DFT results

Q: What does PBEsol+D3 give for ordered Mg0.5Zn0.5S [P3m1] (remark: doubtful: it includes the strain energy of another functional's geometry)?
A: The formation energy is -1.2 eV per atom.

Task: estimate the HSE06 result for Cu2ZnSiS3Se [Cm].
Answer: formation energy -0.7 eV per atom

Task: estimate the PBEsol result for Sc2TiAs3 [I4/mmm].
Answer: formation energy -1.2 eV per atom

Task: estimate the LAK result for Mg2ZrAgAuGa2 [P2/m] (remark: doubtful: it includes the strain energy of another functional's geometry).
Answer: formation energy -0.3 eV per atom

Q: What does PET-OMat-S (machine-learned potential) give for Li3Tl2Br5 [C2/m]?
A: The formation energy is -1.4 eV per atom.

Q: What does optB86b-vdW give for AgInSiSe4 [I-4] (remark: doubtful: it includes the strain energy of another functional's geometry)?
A: The formation energy is -0.4 eV per atom.

Q: What does optB88-vdW give for Sc2ZrAl5 [I4/mmm] (remark: doubtful: it includes the strain energy of another functional's geometry)?
A: The formation energy is -0.5 eV per atom.

Task: estimate the SG4 result for BeZn2CdSeTe3 [Cm].
Answer: formation energy -0.4 eV per atom

Q: What does HSE06 give for PdNi2Si2 [P4/mbm]?
A: The formation energy is -0.6 eV per atom.

Task: estimate the PET-OMat-S (machine-learned potential) result for TiV2Ir [F-43m].
Answer: formation energy -0.5 eV per atom

Q: What does r²SCAN+D3(BJ)-ATM give for HfV2O7 (hafnium pyrovanadate) [Pa-3]?
A: The formation energy is -2.9 eV per atom.

Q: What does HSE06 give for Nb8V2Mo [C2/m] (remark: doubtful: it includes the strain energy of another functional's geometry)?
A: The formation energy is 0.0 eV per atom.

Q: What does PET-OMat-S (machine-learned potential) give for Y3Sc2AlN6 [C2/m]?
A: The formation energy is -1.6 eV per atom.

Q: What does r²SCAN give for InAlSe2 [C2/m]?
A: The formation energy is -0.8 eV per atom.

Task: estimate the HSE06 result for Ni7Al3 [C2/m] (remark: doubtful: it includes the strain energy of another functional's geometry).
Answer: formation energy -0.5 eV per atom

Q: What does r²SCAN give for RhPt2Al3 [P4/mmm]?
A: The formation energy is -1.0 eV per atom.

Task: estimate the MACE-MPA-0 (machine-learned potential) result for Na3LiNpO5 [Cm].
Answer: formation energy -2.4 eV per atom

Task: estimate the rVV10 result for Li4H16AsP3C4O12 [P1] (remark: doubtful: the cell isn't fully relaxed).
Answer: formation energy -1.2 eV per atom

Q: What does r²SCAN give for Na3LiMn2Br4Cl4 [Pm]?
A: The formation energy is -1.8 eV per atom.

Q: What does HSE06 give for Sn6Se5 [C2/m] (remark: doubtful: it includes the strain energy of another functional's geometry)?
A: The formation energy is -0.3 eV per atom.

Task: estimate the WC result for NaBaAgSnS4 [I-4] (remark: doubtful: it includes the strain energy of another functional's geometry).
Answer: formation energy -1.0 eV per atom

Task: estimate the BEEF-vdW result for Au3SbBi2 [Cmcm] (remark: doubtful: it includes the strain energy of another functional's geometry).
Answer: formation energy 0.0 eV per atom

Task: estimate the PBEsol result for Cs2KRbAs6 [Fmm2].
Answer: formation energy -0.4 eV per atom

Task: estimate the r²SCAN result for Cs2RuF2I3Br [Fmm2].
Answer: formation energy -1.6 eV per atom

Q: What does r²SCAN+SOC give for Ta5NbMo6 [Immm] (remark: doubtful: it includes the strain energy of another functional's geometry)?
A: The formation energy is -0.2 eV per atom.

Q: What does MS0 give for ordered KCaAs0.25P0.75 [I4mm] (remark: doubtful: it includes the strain energy of another functional's geometry)?
A: The formation energy is -0.9 eV per atom.

Q: What does r²SCAN give for Fe8Si [I4/mmm] (remark: doubtful: it relaxed to a cell whose proportions differ from the given one's by over 8%)?
A: The formation energy is 0.0 eV per atom.

Q: What does HSE06 give for LaIrGeN [P4/nmm] (remark: doubtful: it includes the strain energy of another functional's geometry)?
A: The formation energy is -1.0 eV per atom.

Task: estimate the HSE06 result for YPdAl [Pnma] (remark: doubtful: it includes the strain energy of another functional's geometry).
Answer: formation energy -1.0 eV per atom

Q: What does r²SCAN give for ordered Ga0.75Al0.25As0.5Sb0.5 [Cm]?
A: The formation energy is -0.3 eV per atom.

Q: What does PBEsol give for Fe5Al8 [I-43m]?
A: The formation energy is -0.3 eV per atom.

Q: What does PBEsol give for TiPtCu2 [P21/m]?
A: The formation energy is -0.5 eV per atom.